Computed values

caesium tellurate [I4/mmm, #139] | PBEsol | Debye temperature ΘD from the average sound velocity: 275.8 K